| Formula | Space group | Case | Theory | Result |
|---|---|---|---|---|
| (0001) hexagonal KXe₃₄F surface | P6̄m2 | - | r²SCAN+rVV10 | surface formation energy 0.1 J/m^2 |
| monoclinic CsIn₄Sb₅ | Pm | - | r²SCAN+rVV10 | elastic shear modulus 13 GPa; modulus of elasticity 34 GPa |
| tetragonal Zn₂TiGeN₄ | I4̄ | - | r2SCAN | theoretical density 5.46 g/cm3; formation energy ΔEcp relative to the most competing phases 26 meV/atom; cohesive energy per atom 4.49 eV atom⁻¹ |
| Li2Te | Pnma | - | r²SCAN+rVV10 | net spin moment 0.0 Bohr magnetons per atom |
| monoclinic Sc₂O₂Te | P2₁/m | interstitial H atom | the study of a defect in HSE06 (with r²SCAN+rVV10's lattice and size correction) | HSE06 formation energy of H_i⁺ at the VBM (H₂ gas reference) 1.32 eV |
| tetragonal SrAl₂ThO₆ | P4/mmm | - | r2SCAN | elastic shear modulus 139 GPa; modulus of elasticity 342 GPa |
| (301) orthorhombic Zr₃Ni₂Si₃ surface | Pnma | no spin | r2SCAN | surface formation energy 1.7 J/m^2 |
| orthorhombic HfTaCo₃Ga | Cmc2₁ | - | r2SCAN | cell volume per atom 14 Å³/atom |